ZrIrRhIn [I-4m2] | PBEsol | incompressibility: 202 GPa
Mg3Pd6AgAu2 [C2/m] | PBEsol | incompressibility: 143 GPa
Cd2SiGeP2Bi2 [C2] | LDA | incompressibility: 57 GPa
AgTaSe3 [Cmcm] | PBEsol | incompressibility: 83 GPa
Sc3ZrO [Pm-3m] | r²SCAN | incompressibility: 92 GPa
BaSbH [R3m] | PBEsol | incompressibility: 27 GPa
Zn2Cd2Se2TeS [P1] | PET-OMat-S+D3(BJ) (machine-learned potential) | incompressibility: 54 GPa
TlAsF4 [C2] | PBEsol | incompressibility: 13 GPa
MgHg2Cd3S3Te3 [P31m] | PBEsol | incompressibility: 47 GPa
Ca2TiGeO6 [Fm-3m] | rigid-ion Morse (force field) | incompressibility: 196 GPa
Na3ScP2O8 [C2/m] | PBEsol | incompressibility: 74 GPa
CsHgBiBr3Cl3 [P1] | PBEsol (remark: doubtful: it relaxed to a cell whose proportions differ from the given one's by over 8%) | incompressibility: 9 GPa